According to r2SCAN meta-GGA, tetragonal CaZn2Ga2 (space group I4/mmm) has a dip position in the reflection spectrum of 670 nm and a reflectivity at the bottom of the spectral dip of 44 %.

According to r2SCAN meta-GGA, Sc5Ni4Zn (space group P4/mmm) has a dip position in the reflection spectrum of 540 nm and a reflectivity at the bottom of the spectral dip of 33 %.

At the r2SCAN meta-GGA level, monoclinic Ba2Ir2Sn2B (space group C2/m) shows a dip position in the reflection spectrum of 630 nm and a reflectivity at the bottom of the spectral dip of 37 %.

At the r2SCAN meta-GGA level, tetragonal SrAgAuSn2 (space group I-4m2) shows a dip position in the reflection spectrum of 720 nm and a reflectivity at the bottom of the spectral dip of 38 %.

At the r2SCAN+rVV10 level, orthorhombic RbLuCuSe3 (space group Cmcm) shows a dip position in the reflection spectrum of 660 nm and a reflectivity at the bottom of the spectral dip of 11 %.

At the r2SCAN+rVV10 level, orthorhombic FrZnSbTe3 (space group Cmcm) shows a dip position in the reflection spectrum of 450 nm and a reflectivity at the bottom of the spectral dip of 39 %.

At the r2SCAN meta-GGA level, tetragonal ZrTi2Ga4 (space group I4/mmm) shows a dip position in the reflection spectrum of 560 nm and a reflectivity at the bottom of the spectral dip of 44 %.

According to r2SCAN meta-GGA, tetragonal BaCuAgGe2 (space group I-4m2) has a dip position in the reflection spectrum of 720 nm and a reflectivity at the bottom of the spectral dip of 38 %.

According to r2SCAN meta-GGA, rhombohedral Pd3Se8 (space group R-3) has a dip position in the reflection spectrum of 440 nm and a reflectivity at the bottom of the spectral dip of 37 %.

According to r2SCAN meta-GGA, monoclinic Mg2ZrNbN4 (space group P2/m) has a dip position in the reflection spectrum of 720 nm and a reflectivity at the bottom of the spectral dip of 8 %.

According to r2SCAN meta-GGA, tetragonal ordered MgIn0.8Al0.2 (space group P4/mmm) has a dip position in the reflection spectrum of 660 nm and a reflectivity at the bottom of the spectral dip of 67 %.

At the r2SCAN meta-GGA level, cubic TiVMoAl (space group F-43m) shows a dip position in the reflection spectrum of 560 nm and a reflectivity at the bottom of the spectral dip of 51 %.

At the r2SCAN+rVV10 level, tetragonal Sr2Ge2Sb (space group P4/mbm) shows a dip position in the reflection spectrum of 420 nm and a reflectivity at the bottom of the spectral dip of 42 %.

According to r2SCAN meta-GGA, tetragonal Y2Sc2Si2O (space group I4/mmm) has a dip position in the reflection spectrum of 400 nm and a reflectivity at the bottom of the spectral dip of 35 %.

According to r2SCAN meta-GGA, tetragonal Sr2MgPd3Sn4 (space group P-4m2) has a dip position in the reflection spectrum of 440 nm and a reflectivity at the bottom of the spectral dip of 26 %.

At the r2SCAN+rVV10 level, hexagonal BaLaAu2Sb2 (space group P63/mmc) shows a dip position in the reflection spectrum of 610 nm and a reflectivity at the bottom of the spectral dip of 38 %.

At the r2SCAN meta-GGA level, hexagonal Ca3NiGa3Ge2 (space group P-62m) shows a dip position in the reflection spectrum of 700 nm and a reflectivity at the bottom of the spectral dip of 52 %.

At the r2SCAN meta-GGA level, tetragonal BaPd2Zn2 (space group I4/mmm) shows a dip position in the reflection spectrum of 430 nm and a reflectivity at the bottom of the spectral dip of 41 %.

At the r2SCAN meta-GGA level, L21 Cu2TiAl shows a dip position in the reflection spectrum of 440 nm and a reflectivity at the bottom of the spectral dip of 35 %.

At the r2SCAN meta-GGA level, orthorhombic Ti2RhIr (space group Cmcm) shows a dip position in the reflection spectrum of 520 nm and a reflectivity at the bottom of the spectral dip of 50 %.

According to r2SCAN meta-GGA, Pa2ScB6C3 (space group P6/mmm) has a dip position in the reflection spectrum of 430 nm and a reflectivity at the bottom of the spectral dip of 39 %.

According to r2SCAN meta-GGA, orthorhombic Ti2MoC3 (space group Pnma) has a dip position in the reflection spectrum of 570 nm and a reflectivity at the bottom of the spectral dip of 40 %.

At the r2SCAN meta-GGA level, cubic TiCoNiSi (space group F-43m) shows a dip position in the reflection spectrum of 620 nm and a reflectivity at the bottom of the spectral dip of 38 %.

At the r2SCAN meta-GGA level, tetragonal SrPt2Al2 (space group I4/mmm) shows a dip position in the reflection spectrum of 400 nm and a reflectivity at the bottom of the spectral dip of 36 %.